compound & symmetry & system & theory & remark & result \\
\hline
NiAu3 & P4/mmm & (110) surface, 4.1 Å film & HSE06 & - & density of states N(E) averaged over approximately E$_{F}$ ± 0.2 eV 0.299 states/eV per atom; spin polarization near the Fermi level 1.01 %; maximum local spin moment 0.981 μB \\
Nb$_{4}$Rh (11-20) surface & R-3m & d$_{slab}$ = 9.1 Å & PBEsol & - & density of states N(E) averaged over approximately E$_{F}$ ± 0.2 eV 1.051 states/eV per atom \\
MoVSeTe3 & C2/m & sheet, 3 layers & HSE06 & - & density of states N(E) averaged over approximately E$_{F}$ ± 0.2 eV 0.400 states/eV per atom \\
Ir$_{3}$Rh$_{2}$ (110) surface & I4/mmm & d$_{slab}$ = 5.7 Å & vdW-DF & - & density of states N(E) averaged over approximately E$_{F}$ ± 0.2 eV 1.417 states/eV per atom \\
LaIrZn & P-6m2 & (11-20) surface, 6.5 Å film & r2SCAN & - & density of states N(E) averaged over approximately E$_{F}$ ± 0.2 eV 0.418 states/eV per atom \\
PtAg$_{5}$ (110) surface & P4/mmm & d$_{slab}$ = 6.0 Å & PBEsol & doubtful & density of states N(E) averaged over approximately E$_{F}$ ± 0.2 eV 0.415 states/eV per atom \\
Ba2Cd & I4/mmm & - & OFR2 & - & density of states N(E) averaged over approximately E$_{F}$ ± 0.2 eV 1.046 states/eV per atom; average Fermi velocity 4.051 10⁵ m/s \\
Sr$_{2}$NiCu$_{3}$Si$_{2}$ & P3m1 & - & HSE03 & - & density of states N(E) averaged over approximately E$_{F}$ ± 0.2 eV 0.331 states/eV per atom \\
Zr$_{3}$NbC$_{2}$N$_{2}$ & R-3m & - & HSE12 & - & density of states N(E) averaged over approximately E$_{F}$ ± 0.2 eV 0.260 states/eV per atom \\
Sc$_{4}$Pd$_{2}$Ag (0001) surface & R-3m & d$_{slab}$ = 14.8 Å & PBEsol & - & density of states N(E) averaged over approximately E$_{F}$ ± 0.2 eV 0.995 states/eV per atom \\
Nb$_{3}$W$_{4}$ & R-3m & - & mBEEF & - & density of states N(E) averaged over approximately E$_{F}$ ± 0.2 eV 0.525 states/eV per atom \\
Rh$_{4}$Co (11-20) surface & R-3m & d$_{slab}$ = 7.9 Å & LDA & - & density of states N(E) averaged over approximately E$_{F}$ ± 0.2 eV 1.655 states/eV per atom; spin polarization near the Fermi level -5.37 %; maximum local spin moment 1.817 μB \\
Ti$_{2}$W$_{3}$ & - & (0001)-oriented slab, ~9 Å slab cut parallel to {111} of the cubic parent structure, with Ta occupying the outermost Ti sites & PBEsol & - & density of states N(E) averaged over approximately E$_{F}$ ± 0.2 eV 0.752 states/eV per atom \\
RhAl8 & I4/mmm & (101) surface, 10.7 Å film & HSEsol & - & density of states N(E) averaged over approximately E$_{F}$ ± 0.2 eV 0.336 states/eV per atom \\
VMo$_{2}$ & - & (010)-oriented slab, ~11 Å slab cut parallel to {110} of the cubic parent structure, with Nb occupying the outermost V sites & PBEsol & - & density of states N(E) averaged over approximately E$_{F}$ ± 0.2 eV 0.815 states/eV per atom \\
Mg$_{3}$IrCu (010) surface & Cmcm & d$_{slab}$ = 16.4 Å & r2SCAN & - & density of states N(E) averaged over approximately E$_{F}$ ± 0.2 eV 0.358 states/eV per atom \\
RhZn$_{2}$Al$_{6}$ (10-10) surface & P-62m & d$_{slab}$ = 6.1 Å & r2SCAN & - & density of states N(E) averaged over approximately E$_{F}$ ± 0.2 eV 0.403 states/eV per atom \\
Sc$_{2}$PdGa$_{3}$ (10-10) surface & P6$_{3}$/mmc & d$_{slab}$ = 9.1 Å & SOGGA & - & density of states N(E) averaged over approximately E$_{F}$ ± 0.2 eV 0.794 states/eV per atom \\
Zr$_{2}$Ti$_{2}$N$_{3}$ (110) surface & C2/m & d$_{slab}$ = 9.0 Å & PBEsol & - & density of states N(E) averaged over approximately E$_{F}$ ± 0.2 eV 0.578 states/eV per atom \\
ordered Hf$_{0.5}$Ti$_{0.5}$Ni (11-20) surface & R-3m & d$_{slab}$ = 6.2 Å & HSEsol & - & density of states N(E) averaged over approximately E$_{F}$ ± 0.2 eV 0.628 states/eV per atom \\
ordered ZrSe$_{0.5}$Te$_{1.5}$ & P-3m1 & 2D slab, 3-layer-thick film & LDA & - & density of states N(E) averaged over approximately E$_{F}$ ± 0.2 eV 0.222 states/eV per atom \\
CaScPt$_{2}$Al (100) surface & I-4m2 & d$_{slab}$ = 12.5 Å & PBEsol & - & density of states N(E) averaged over approximately E$_{F}$ ± 0.2 eV 0.559 states/eV per atom \\
NbFe$_{2}$In (110) surface & Fm-3m & d$_{slab}$ = 6.4 Å & LDA & - & density of states N(E) averaged over approximately E$_{F}$ ± 0.2 eV 1.107 states/eV per atom; spin polarization near the Fermi level -43.48 %; maximum local spin moment 2.285 μB \\
Mg4Pd2Ag3 & P-3m1 & - & r2SCAN & - & density of states N(E) averaged over approximately E$_{F}$ ± 0.2 eV 0.333 states/eV per atom \\